Simulation summary

Crystal & Symmetry & System & Theory & Remark & Result & observed \\
\hline
initially bare β-Si3N4(10-10), then modified (added HF: 6.8 per nm²) & - & recoil ejection of NH3 from the surface, NH$_3$ with no covalent bonds to the surface and its N 0.69 Å below the highest atom, kicked as a whole along the outward normal with 0.4899 eV, 1.32 nm² cell, 0 K, single trajectory & r2SCAN molecular dynamics & may be off, as the trajectory didn't conserve energy well & largest slab-atom displacement at the moment the ejected NH$_3$ comes clear 0.22 Å & - \\
Ge(110):F with one F per top Ge & - & etch step H(g) → H (on its neighbour Ge), with the surface's Ge-Ge parted (the first reaction of H• near the Ge-Ge chain bond of (*Ge)(*GeF)2GeF), simulation cell with a 1.36 nm² cross-section parallel to the surface & r2SCAN+rVV10 & this method missed its lab check on barriers; another bond may react more easily; no saddle was found; semilocal DFT tends to lower or remove radicals' barriers & activation barrier relative to the initial state 0.00 eV & - \\
α-Al$_2$O$_3$ & - & C$_{Al}$-C$_{Al}$ pair, charge +3, spin 1/2, about C1 symmetry, nucleus: Al with 6 O at 1.81 to 2.19 Å, 1.9 Å from the atom with the most spin & DFT-HSE06 & the isotropic part lacks core polarization & principal ²⁷Al hyperfine coupling of smallest magnitude -15.6 MHz; ²⁷Al principal hyperfine constant A$_{ii}$ (middle in magnitude) -18.9 MHz; largest-magnitude principal component of A(²⁷Al) -19.1 MHz & - \\
gas-phase silylation reaction YCl$_3$ + SiHCl$_3$ → Y(SiCl$_3$)Cl$_2$ + HCl & - & - & r2SCAN-D4//ωB97X-D3(BJ) & not checked against measurements; a species has a lower isomer; an atom bridges the metal and another atom in the product & H(products) − H(reactants) at 298 K 151.5 kJ/mol & - \\
amorphous In-Zn-O with In:Zn = 1:1 & - & Zn atom (bonded to 4 O; 3.94 Å from the defect) at an O vacancy with one H 2.3 Å away (charge -1; as H on metal; the missing O was bonded to 1 In and 3 Zn; the metals nearest to the vacant site are In at 1.9 Å, Zn at 2.0 Å, Zn at 2.2 Å, Zn at 2.2 Å and In at 3.0 Å) & LAK on r2SCAN geometries & such values missed their lab check; a learned potential made the glass; it may ionize in a larger cell; metals trap two of the electrons, and in HSE06 such forms are almost never as stable as charge +1 & ⁶⁷Zn NMR quadrupolar coupling parameter C_Q 11.8 MHz & - \\
low-density amorphous InGaZnO$_4$ (5.24 g/cm³) & - & In atom (with a share of the trapped electrons; neighbours O at 2.14, 2.14, 2.14 and 2.61 Å; nearest metal In at 2.86 Å; 1.62 Å from the defect) at an O vacancy with one H 2.6 Å away (charge -1; as H on metal; the missing O was bonded to 2 In and 2 Zn; the metals nearest to the vacant site are In at 1.6 Å, In at 2.0 Å, Zn at 2.2 Å, Zn at 2.3 Å and Ga at 3.4 Å) & DFT-r2SCAN & not checked against measurements; a learned potential made the glass; metals trap two of the electrons, and in HSE06 such forms are almost never as stable as charge +1; without the cell's charged background, about 0.2 eV higher per unit of positive charge; with the core hole its sign may differ & ΔE$_B$(In 1s, initial state) with respect to the pristine-film In average -0.25 eV; initial-state contribution to the In 1s binding energy shift, referenced to the same atom with no defect present 0.12 eV & - \\
monoclinic ZrO$_2$ & - & Nb$_{Zr}$-Ge$_{Zr}$ pair, charge -2, spin 1/2, about C1 symmetry, nucleus: O with 1 Nb at 2.02 Å and 2 Zr at 2.11 to 2.16 Å, 2.02 Å from the atom with the most spin & DD-PBE0 on HSE06 geometries & the sign means little, as η is near 1 & ¹⁷O quadrupole coupling constant 1.60 MHz & - \\
β-Ga$_2$O$_3$ & C2/m & point defect K$_{Ga}$, octahedrally coordinated Ga site, q = -2, defect density 1e20 cm⁻³, without phonon-carrier scattering & r2SCAN + T-matrix and Boltzmann transport & this method missed its lab check on dopants that give free carriers; the defect's scattering is probably a little low & mean phonon-defect scattering rate τ⁻¹ at 1.5 THz from the force-constant perturbation V$_K$ alone 6.0 ns⁻¹; mean phonon-defect scattering rate τ⁻¹ at 2 THz from the force-constant perturbation V$_K$ alone 56 ns⁻¹; mean phonon-defect scattering rate τ⁻¹ at 3 THz from the force-constant perturbation V$_K$ alone 100 ns⁻¹; mean phonon-defect scattering rate τ⁻¹ at 4 THz from the force-constant perturbation V$_K$ alone 120 ns⁻¹; mean phonon-defect scattering rate τ⁻¹ at 6 THz from the force-constant perturbation V$_K$ alone 95 ns⁻¹ & - \\
SiF$_3$N(CH$_3$)$_2$* dissociation into N(CH$_3$)$_2$* + SiF$_3$* on the silicon-terminated (210) surface of HfSi (b < c < a setting) & - & - & harmonic transition-state theory on RPBE//rev-vdW-DF2 & DFT didn't follow the whole path; the reactant is unbound in this method, so this means little & log10 of the rate constant of the forward reaction in s⁻¹ at 200 °C 6.5; log10 of the rate constant of the forward reaction in s⁻¹ at 300 °C 7.6; log10 of the rate constant of the forward reaction in s⁻¹ at 400 °C 8.3 & - \\
gas-phase dissociative electron attachment e⁻ + Y(NH2)(NMe2)2 → Y(NMe2)2⁻ + NH2 & - & - & PBE0-D3(BJ)//ωB97X-D3(BJ) & not checked against measurements & 0 K thermochemical limit for the reaction 3.37 eV & - \\
wurtzite AlN & P6$_3$mc & S$_{N}$-B$_{Al}$ pair, charge 0, spin 1/2, about Cs symmetry, nucleus: Al with 4 N at 1.87 to 1.93 Å, 3.09 Å from the atom with the most spin, mean of 2 alike & DFT-HSE06 & this charge is never the stable one; the isotropic part lacks core polarization & principal ²⁷Al hyperfine coupling of smallest magnitude 14.8 MHz; ²⁷Al principal hyperfine constant A$_{ii}$ (middle in magnitude) 15.3 MHz; largest-magnitude principal component of A(²⁷Al) 18.8 MHz & - \\
CHC(O)CHCC* → CCCHC(C)O* + H* on Rh(100) & - & - & RPBE//rev-vdW-DF2 & not checked against measurements & energy change of the surface reaction, each species adsorbed on its own -0.15 eV & - \\
zinc-blende GaAs & - & Te$_{As}$-N$_{As}$ pair, net charge +1 e & DFT-r2SCAN & - & q$_{Bader}$(Ga) for one atom 5.1 Å from the defect center 0.67 e; average Bader charge of 2 As atoms 5.1 Å from the defect center -0.67 e; average Bader charge of 2 As atoms 5.2 Å from the defect center -0.67 e; q$_{Bader}$(As) for one atom 5.9 Å from the defect center -0.67 e & - \\
o-Hf$_{0.5}$Zr$_{0.5}$O$_2$(100)/a-SiO$_2$ heterostructure & - & O atom (bonded to 2 Hf at 2.14 to 2.30 Å and 2 Zr at 2.21 to 2.33 Å; 4.6 Å from the defect's centre; 2.3 Å into the orthorhombic Hf0.5Zr0.5O2 from the interface) at an O vacancy (charge 0; 1.9 Å into the amorphous SiO2 from the interface) in a stack & r2SCAN ΔSCF on HSE06 geometries & atoms' shifts narrowly missed their lab check; one small model of the interface; the alloy is an ordered stand-in & O 1s BE shift vs. the same atom without the defect 0.00 eV & - \\
interstitial H near the interface of amorphous La2O3 on amorphous SiO2 & - & 3.5 Å into the amorphous SiO2 from interface 2, bonded to 1 O at charge +1, bonded to 1 Si at charge -1 & HISS & one site in one model; a metastable level in HSE06; not converged with the cell's size; its depth differs with its charge; the same calculation in HSE06 missed its lab check & 0/-1 CTL referenced to the VBM of amorphous La$_2$O$_3$ 1.55 eV & - \\
a single Y adatom on monolayer MoTe2 & - & - & rev-vdW-DF2 & the same calculation in r2SCAN+rVV10 missed its lab check on barriers; a closer site of lower spin may have been missed & ΔE$_{hop}$, easy direction 0.438 eV & - \\
loss of one H atom from adsorbed Mo(CH$_2$CHCHCH$_2$)$_3$ to the Mo(110) surface, leaving Mo(CH$_2$CHCHCH$_2$)$_2$(CH$_2$CHCCH$_2$)* and H*, at an oxygen precoverage of 11.4 atoms per nm² & - & 1.75 nm² of surface per periodic cell & RPBE//rev-vdW-DF2 & the layer has a lower arrangement that the search missed; the barrier may be far too high, as the path may not begin at the reactant's lowest pose; the layer rearranges into a higher form than its reference, and a lower one may exist; the clean surface was searched harder than the layer; it binds differently on the clean surface & ΔE$_a$,app (covered − clean), with gas-phase reference states 3.85 eV & - \\
zinc-blende ZnS & F$\bar{4}$3m & point defect Cr$_{Zn}$ & r2SCAN with HSE06 band edges & less sure for a partly filled d or f shell; the host's gap may be too narrow; this method missed its lab check & (0/+1) CTL above the VBM 1.21 eV; (0/+1) CTL below the CBM 2.17 eV; (-1/0) CTL above the VBM 2.55 eV; (-1/0) CTL below the CBM 0.83 eV & ZnS (phase not stated): defect level above the valence band = 1 eV (for Cr, single donor (0/+)), defect level above the valence band = 1 eV (for Cr, donor (0/+), substitutional on cation site), defect level above the valence band = 2.48 eV (for Cr, acceptor (-/0), substitutional on cation site), defect level above the valence band = 2.78 eV (for Cr, single acceptor (0/-), optical value) \\
RuAl & Pm$\bar{3}$m & randomly distributed Pd_Ru substitutional defects, 6% of Ru sites, equivalent to 2.8 per 100 total lattice sites, no thermal vibrations, isotropic average & LDA + Kubo-Greenwood on PBEsol geometries & - & ρ$_0$ 5.9 micro-ohm cm; concentration-normalised residual resistivity of the defects 2.1 μΩ cm per % of sites & - \\
amorphous Ga-Zn oxide (Ga:Zn = 1:2) & - & Zn atom (with a share of the trapped electrons; neighbours O at 1.94, 2.00 and 2.21 Å; nearest metal Zn at 2.48 Å; 2.31 Å from the defect) at interstitial H (charge -1; as a hydroxyl; nearest metals Zn at 2.3 Å, Zn at 2.4 Å, Zn at 2.6 Å, Zn at 2.7 Å and Ga at 3.0 Å) & HSE06 ΔSCF on r2SCAN geometries & not checked against measurements; a learned potential made the glass; metals trap two of the electrons, and in HSE06 such forms are almost never as stable as charge +1; includes a lasting rearrangement of the glass; without the cell's charged background, about 0.2 eV higher per unit of positive charge & core-electron binding energy shift ΔCEBE of Zn 2p from the Zn mean in the defect-free film -0.39 eV & - \\
Si2N2O & Cmc21 & Cr on Si's site, charge -2, spin 2, about C1 symmetry, nucleus: Si with 1 O at 1.58 Å and 3 N at 1.74 to 1.75 Å, 2.98 Å from the atom with the most spin & DFT-HSE06 & - & site spin magnetisation (Voronoi-cell integration) 0.013 electrons; s-orbital spin population in the atom's PAW sphere 0.002 electrons; p-orbital spin population in the atom's PAW sphere 0.003 electrons; N$_d$↑ − N$_d$↓ in the atom's PAW sphere 0.003 electrons & - \\
monolayer NbOCl$_2$ in the NbOI$_2$ structure & - & at +4% strain along the halogen-bridged axis with the other axis held, uniform polarization reversal at fixed lattice & DFT-PBEsol & not checked against measurements & polarisation switching barrier 15.74 meV per 8-atom cell & - \\
amorphous Ga-Zn-O with Ga:Zn = 1:5 & - & Zn atom (bonded to 4 O; 3.63 Å from the defect) at an O vacancy holding one H (charge +1; as H on metal; the missing O was bonded to 1 Ga and 2 Zn; nearest metals Zn at 1.7 Å, Zn at 1.8 Å, Ga at 2.9 Å, Zn at 3.0 Å and Zn at 3.5 Å) & DFT-r2SCAN & not checked against measurements; a learned potential made the glass; without the cell's charged background, about 0.2 eV higher per unit of positive charge; with the core hole its sign may differ & ΔE$_B$(Zn 1s, initial state) with respect to the pristine-film Zn average 0.15 eV; initial-state contribution to the Zn 1s binding energy shift, referenced to the same atom with no defect present 0.24 eV & - \\
gas–solid reaction WO$_2$Cl$_2$(g) + 3 SiH$_4$(g) -> W(s) + SiCl$_2$(g) + 2 SiO(g) + 6 H$_2$(g) & - & - & ωB97M-V with measured sublimation enthalpies & this method missed its lab check & 298 K reaction enthalpy 2.16 eV & - \\